Computed values

Q: What does LDA on r²SCAN+rVV10 geometries give for a substrate-free ZrO2 film with a thickness of 6 cation layers, cut parallel to the (001) plane of the polar Pca21 crystal (polar c axis, 1 × 2 in-plane cell, 2 OH⁻/H⁺ pairs (OH⁻ added to the positive face, H⁺ to the negative face), Ta_Zr and N_O co-doping at 1 and 1 per 53 Å² cell, dopants at the negative face in its outermost cation layer) (remark: the same calculation in r2SCAN+rVV10 missed its lab check)?
A: The segregation energy from the film's middle (negative if favorable) is -0.908 eV per Ta.